DFT results

We ran DFT-PBE on the P_S defect in Sr4SSe3 (space group R-3m) (1 in 4) and found that its lattice constant a is 4.437 Å, its lattice constant c is 43.03 Å, its mean distance from the doped site to its 6 nearest neighbours is 3.107 Å and its change in volume per atom is 0.635 %.